DFT results

At the HSE06 level, Co on Zn's site in wurtzite ZnO (P63mc) (charge 0, spin 3/2, about C3v symmetry, nucleus: Zn with 4 O at 1.97 to 1.98 Å, 3.21 Å from the atom with the most spin, mean of 3 alike) (remark: the isotropic part lacks core polarization) shows a smallest-magnitude principal value of the ⁶⁷Zn hyperfine tensor of 0.13 MHz, a ⁶⁷Zn HFC tensor eigenvalue of intermediate magnitude of 0.30 MHz and a ⁶⁷Zn principal hyperfine coupling constant (largest in magnitude) of 0.66 MHz.
At the HSE06 level, a Re dopant on a Ga site in InGaZnO4 (IGZO) (P2/m) (Ga and Zn ordered in rows, charge +3, spin 1/2, about Cs symmetry, nucleus: Zn with 4 O at 1.91 to 2.10 Å, 3.34 Å from the atom with the most spin, mean of 2 alike) (remark: the isotropic part lacks core polarization) shows a smallest-magnitude principal value of the ⁶⁷Zn hyperfine tensor of 1.73 MHz, a ⁶⁷Zn HFC tensor eigenvalue of intermediate magnitude of 1.81 MHz and a ⁶⁷Zn principal hyperfine coupling constant (largest in magnitude) of 2.20 MHz.
At the HSE06 level, a substitutional Ge impurity paired with a substitutional Zn impurity in Si (silicon) (charge +1, spin 3/2, about C3v symmetry, nucleus: Zn with 3 Si at 2.44 to 2.45 Å and 1 Ge at 2.49 Å, part of the defect and with the most spin) (remark: the ground state is unsure; probably depends on the cell's size; sensitive to the k-mesh; the isotropic part lacks core polarization) shows a smallest-magnitude principal value of the ⁶⁷Zn hyperfine tensor of -19.9 MHz, a ⁶⁷Zn HFC tensor eigenvalue of intermediate magnitude of -19.9 MHz and a ⁶⁷Zn principal hyperfine coupling constant (largest in magnitude) of -20.2 MHz.